Calculated properties

Ti3TaNb2Mn3Ru3 (Cmm2) / LDA (remark: doubtful: it includes the strain energy of another functional's geometry) / formation energy: -0.4 eV per atom
NaAgBr2 (R-3m) / PBEsol+D3(BJ) / formation energy: -1.1 eV per atom
PdAuCu2 (R3m) / AM05 (remark: doubtful: it includes the strain energy of another functional's geometry) / formation energy: 0.0 eV per atom
CsRbLi2Hg2Te4 (Cmm2) / PBEsol / formation energy: -0.7 eV per atom
Ca2Mn4N2AsP (Amm2) / AM05 (remark: not the ground state; doubtful: it includes the strain energy of another functional's geometry) / formation energy: -0.8 eV per atom
Ca2CdI6 (P-31m) / r2SCAN+D4 / formation energy: -1.7 eV per atom
HfRu4Zn2Ge (P4/mmm) / r2SCAN / formation energy: -0.3 eV per atom
ordered TlCl0.4Br0.6 (C2/m) / BEEF-vdW / formation energy: -1.1 eV per atom
ordered Ta0.5Nb1.5CN (P-6m2) / r2SCAN / formation energy: -1.0 eV per atom
RuPd2NiGe2 (P-4m2) / SevenNet-l3i5 (machine-learned potential) / formation energy: -0.3 eV per atom
TiZn3 (P6_3/mmc) / vdW-DF-cx (remark: doubtful: it includes the strain energy of another functional's geometry) / formation energy: -0.2 eV per atom
ZrTaRu2 (P4/mmm) / r2SCAN / formation energy: -0.5 eV per atom
TiV2C2 (R-3m) / PET-OMAD-S (machine-learned potential) / formation energy: -0.7 eV per atom
Ba2SnF6 (Immm) / optB88-vdW (remark: doubtful: it includes the strain energy of another functional's geometry) / formation energy: -3.6 eV per atom
Zr3Ti2NbN6 (P3m1) / r2SCAN / formation energy: -1.8 eV per atom
ordered Mg0.5Hg0.5S (Pmn2_1) / r2SCAN / formation energy: -0.9 eV per atom
MgCu2VTe4 (I-42m) / optB88-vdW (remark: doubtful: it includes the strain energy of another functional's geometry) / formation energy: -0.3 eV per atom
ordered HgS0.75Se0.25 (Pmm2) / mBEEF (remark: doubtful: it includes the strain energy of another functional's geometry) / formation energy: -0.2 eV per atom
HfZrSiP (R3m) / RPA@r2SCAN / formation energy: -0.9 eV per atom
Ti3Ta3Al2C4 (P3m1) / HSE06 (remark: doubtful: it includes the strain energy of another functional's geometry) / formation energy: -0.9 eV per atom
ScCd2 (P6/mmm) / LDA / formation energy: -0.3 eV per atom
K2AlO2F (P-3m1) / HSE06 / formation energy: -2.4 eV per atom
SbP3S2Se4 (Cm) / MACE-MPA-0+D3(BJ) (machine-learned potential) / formation energy: -0.1 eV per atom
ScTiInAl (I4/mmm) / LDA (remark: doubtful: it includes the strain energy of another functional's geometry) / formation energy: -0.4 eV per atom
ordered W0.5Mo0.5C (Pmm2) / MACE-MPA-0 (machine-learned potential) / formation energy: -0.1 eV per atom
LiYPtSn (F-43m) / r2SCAN-L / formation energy: -0.9 eV per atom
TiMo3Ru4 (P-6m2) / HSE06 / formation energy: 0.0 eV per atom
LiCaP (P4/nmm) / PET-MAD-S 1.6 (machine-learned potential) / formation energy: -1.2 eV per atom
LiMgAlO3 (Imm2) / LDA (remark: doubtful: it includes the strain energy of another functional's geometry) / formation energy: -3.0 eV per atom
RbKAuP (P2_1/m) / r2SCAN+D4 (remark: doubtful: it includes the strain energy of another functional's geometry) / formation energy: -0.5 eV per atom
Hf2TaWC4 (I4/mmm) / PBEsol / formation energy: -0.7 eV per atom
Al2B (P6_3/mmc) / PET-OMAD-S (machine-learned potential) (remark: doubtful: it includes the strain energy of another functional's geometry) / formation energy: 0.3 eV per atom